* the transition state of the gas-phase insertion Ti(N(CH3)2)2Cl2 + SiCl2 → Ti(N(CH3)2)2(SiCl3)Cl, singlet path: ωB97X-D3(BJ) Ti-Cl distance (breaking bond) 2.38 angstrom, Mayer bond order (MBO) of the Ti–Cl bond being broken 0.71, d(Ti–Si) of the forming bond 2.86 angstrom, Ti–Si Mayer bond order (forming bond) 0.36, d(Si–Cl) of the forming bond 2.51 angstrom, Si–Cl Mayer bond order (forming bond) 0.47